Simulation summary

In-Ga-Zn oxide (amorphous, 4:1:1 metal atomic ratio), Zn atom (bonded to 4 O at 1.90 to 2.39 Å), quenched sample no. 1, free of defects / HSE06 on r2SCAN geometries (remark: such values missed their lab check; a learned potential made the glass) / ⁶⁷Zn NMR quadrupolar coupling parameter C_Q: 33.5 MHz
amorphous In-Ga-Zn oxide (In:Ga:Zn = 1:1:2), Zn atom (bonded to 5 O; 2.59 Å from the defect) at interstitial H (charge +1; as a hydroxyl; nearest metals Ga at 2.4 Å, Zn at 2.6 Å, Zn at 2.8 Å, Ga at 2.8 Å and In at 3.0 Å) / HSE06 on r2SCAN geometries (remark: such values missed their lab check; a learned potential made the glass) / ⁶⁷Zn NMR quadrupolar coupling parameter C_Q: -20.9 MHz